Task: estimate the WC result for hcp Nb (P63/mmc) (remark: doubtful: it includes the strain energy of another functional's geometry).
Answer: total energy with respect to the body-centered cubic phase 317.6 meV/atom

Task: estimate the GGA-PBE result for Ni (Fm-3m) (remark: doubtful: it includes the strain energy of another functional's geometry).
Answer: total energy with respect to the body-centered cubic phase -102.6 meV/atom